DFT results

| Crystal | Symmetry | Case | Theory | Remark | Closest ruthenium–antimony distance, charge state -1 [angstrom] | off-center distance of the Ru dopant, charge state -1 [angstrom] |
|---|---|---|---|---|---|---|
| AlGaSb2 | P-4m2 | substitutional Ru on the Ga site, ordered phase of the alloy | r2SCAN+rVV10 | this charge state isn't settled | 2.56 | 0.01 |